Simulation summary

When the reaction Ir(CH2CHCHCH2)(Cp)* → Ir(Cp)* + CH2CHCHCH2* on Ir(111) precovered with 5.6 NH per nm² (surface cell area 1.61 nm²) is calculated with rev-vdW-DF2 (remark: this method missed its lab check on clean surfaces' barriers; the layer has a lower arrangement that the search missed; counts from the reactant's rearranged layer; the top may be too high, as its layer is in a higher form than the reactant's; the search may have missed a lower arrangement of the layer; DFT didn't follow the whole path; it binds differently on the clean surface; the clean surface's value is doubtful), the coverage-induced shift of the transition-state energy from its clean-surface value, both relative to the gas phase is 1.91 eV.
We ran optB88-vdW//rev-vdW-DF2 on the elementary step HCl* → Cl* + H* on the Si-terminated NbSi2(10-12) surface bearing 9.1 pre-adsorbed Cl per nm² (surface cell area 1.53 nm²) (remark: the same calculation in rev-vdW-DF2 missed its lab check on clean surfaces' barriers; the layer has a lower arrangement that the search missed; the surface itself rearranges; counts from the reactant's rearranged layer; the search may have missed a lower arrangement of the layer; may include a further rebuilding of the surface; the clean surface was searched harder than the layer; the clean surface's value is doubtful) and found that its coverage-induced shift of the transition-state energy from its clean-surface value, both relative to the gas phase is 0.92 eV.
We ran RPBE//rev-vdW-DF2 on RhCl(PF3)2* → Rh(PF3)2* + Cl* on Rh(211) precovered with 5.6 Cl/nm² (surface cell area 1.78 nm²) (remark: the saddle has no imaginary mode on a rigid slab; the clean surface's value is doubtful) and found that its coverage-induced shift of the transition-state energy from its clean-surface value, both relative to the gas phase is 2.05 eV.
We ran optB88-vdW//rev-vdW-DF2 on the reaction Si3H8* → SiH3SiH2SiH2* + H* on Si-terminated CoSi2(111) precovered with 2.7 Me-amd per nm² (1.49 nm² cell, Me-amd: N,N'-dimethylacetamidinate) (remark: the same calculation in rev-vdW-DF2 missed its lab check on clean surfaces' barriers; the layer has a lower arrangement that the search missed; the clean surface's cell may differ in width; the clean surface's value is doubtful) and found that its coverage-induced shift of the transition-state energy from its clean-surface value, both relative to the gas phase is 0.43 eV.
When the reaction Ru(Me-amd)2(CO)2* → Ru(Me-amd)(CO)2* + Me-amd* on Ru(0001) precovered with 1.9 Me-amd per nm² (1.59 nm² cell, Me-amd: N,N'-dimethylacetamidinate) is calculated with rev-vdW-DF2 (remark: this method missed its lab check on clean surfaces' barriers; the clean surface was searched harder than the layer; it binds differently on the clean surface), the coverage-induced shift of the transition-state energy from its clean-surface value, both relative to the gas phase is 1.38 eV.
We ran RPBE//rev-vdW-DF2 on the Al(CH3)2Cl* → Al(CH3)Cl* + CH3* step on a mixed Al/Sc-terminated Al3Sc(111) slab carrying 5.2 co-adsorbed I per nm² (surface cell area 1.16 nm²) (remark: the layer rearranges into a higher form than its reference, and a lower one may exist) and found that its coverage-induced shift of the transition-state energy from its clean-surface value, both relative to the gas phase is 1.46 eV.
We ran optB88-vdW//rev-vdW-DF2 on the reaction Mo((CH3)3CN)2Cl2* + H* → Mo((CH3)3CN)2Cl* + HCl* on Mo(110) precovered with 11.4 H per nm² (surface cell area 1.75 nm²) (remark: the same calculation in rev-vdW-DF2 missed its lab check on clean surfaces' barriers; the clean surface was searched harder than the layer; only an estimate, as no saddle converged; the clean surface's cell may differ in width; the clean surface's value is doubtful) and found that its coverage-induced shift of the transition-state energy from its clean-surface value, both relative to the gas phase is 1.58 eV.
When the elementary step SiH2I2* → SiHI2* + H* on the Co/Si-terminated CoSi(100) surface precovered by 3.2 Me-amd nm⁻² (1.56 nm² cell, Me-amd: N,N'-dimethylacetamidinate) is calculated with rev-vdW-DF2 (remark: this method missed its lab check on clean surfaces' barriers; the layer has a lower arrangement that the search missed; the barrier may be too low, as DFT didn't follow the whole path; it binds differently on the clean surface; the clean surface's cell may differ in width; the clean surface's value is doubtful), the coverage-induced shift of the transition-state energy from its clean-surface value, both relative to the gas phase is 1.81 eV.
When the reaction Si2Cl6* → 2 SiCl3* on Si-terminated C54-TiSi2(111) precovered with 1.7 C6H6 per nm² (surface cell area 1.82 nm²) is calculated with r2SCAN+rVV10//rev-vdW-DF2 (remark: the same calculation in rev-vdW-DF2 missed its lab check on clean surfaces' barriers; only an estimate, as no saddle converged; the clean surface's cell may differ in width; the clean surface's value is doubtful), the coverage-induced shift of the transition-state energy from its clean-surface value, both relative to the gas phase is -0.62 eV.
We ran r2SCAN+rVV10//rev-vdW-DF2 on the reaction SiH2I2* → SiHI2* + H* on Si-terminated Mo3Si(110) precovered with 8.9 Cl per nm² (1.35 nm² cell) (remark: the same calculation in rev-vdW-DF2 missed its lab check on clean surfaces' barriers; the barrier may be too high, as the path starts above the reactants' lowest state; the surface itself rearranges; the layer rearranges into a higher form than its reference, and a lower one may exist; it binds differently on the clean surface) and found that its coverage-induced shift of the transition-state energy from its clean-surface value, both relative to the gas phase is 4.09 eV.
When the reaction Ni(tmeda)Cl2* → NiCl2* + tmeda* on Al/Ni-terminated NiAl(110) precovered with 5.5 C2H5 per nm² (1.64 nm² cell, tmeda: tetramethylethylenediamine) is calculated with r2SCAN+rVV10//rev-vdW-DF2 (remark: the same calculation in rev-vdW-DF2 missed its lab check on clean surfaces' barriers; the layer has a lower arrangement that the search missed; the search may have missed a lower arrangement of the layer; the clean surface's value is doubtful; DFT didn't follow the whole path; may be bound too weakly, as this method favours another spin; it binds differently on the clean surface), the coverage-induced shift of the transition-state energy from its clean-surface value, both relative to the gas phase is 1.03 eV.
We ran rev-vdW-DF2 on dissociation of adsorbed SiH3Cl into SiH2Cl* and H* on Si-terminated WSi2(112) (tetragonal phase) bearing 4.8 CH3 per nm² (surface cell area 1.24 nm²) (remark: this method missed its lab check on clean surfaces' barriers; the surface itself rearranges; the layer rearranges into a higher form than its reference, and a lower one may exist; the clean surface's value is doubtful; it binds differently on the clean surface) and found that its coverage-induced shift of the transition-state energy from its clean-surface value, both relative to the gas phase is 1.15 eV.
When the RuCl2(CO)3* → RuCl2(CO)2* + CO* step on Al-terminated RuAl(100) already holding 5.6 CH3* per nm² (surface cell area 1.07 nm²) is calculated with RPBE//rev-vdW-DF2 (remark: the layer rearranges into a higher form than its reference, and a lower one may exist; it binds differently on the clean surface), the coverage-induced shift of the transition-state energy from its clean-surface value, both relative to the gas phase is 2.88 eV.
We ran optB88-vdW//rev-vdW-DF2 on the reaction Cu(P(CH3)3)(acac)* → Cu(P(CH3)3)* + acac* on Al-terminated θ-CuAl2(001) precovered with 1.6 acac per nm² (1.83 nm² cell, acac: acetylacetonate) (remark: the same calculation in rev-vdW-DF2 missed its lab check on clean surfaces' barriers; the layer rearranges into a higher form than its reference, and a lower one may exist; only an estimate, as no saddle converged; the clean surface's value is doubtful) and found that its coverage-induced shift of the transition-state energy from its clean-surface value, both relative to the gas phase is -0.07 eV.